With transition-state theory on r2SCAN+rVV10 (no better than guessing on published processes), we obtain for the initial uptake of MoO2Cl2 after the inhibitor acetylacetone (enol) (100 Pa; a full layer wherever it stays) on bare (001) face of TiSi2 in the C54 structure versus a-HfO2 with an areal OH density of 6.7 nm⁻² (gas-phase precursor at a pressure of 10 Pa) (remark: this method missed its lab check on sticking probabilities; first steps on ideal surfaces, not a film's selectivity; one patch of a glass that a learned potential made; the limits are for a further step that takes 1 s or no time; the slab has a lower form; this approach missed its lab check on selectivity; uptake on HfO2 is rough; uptake on TiSi2(001) is rough) a lower limit of log10 of the uptake rate on TiSi2(001) over that on HfO2 (400 °C) of 2.0 and a upper limit of log10 of the uptake rate on TiSi2(001) over that on HfO2 (400 °C) of 6.5.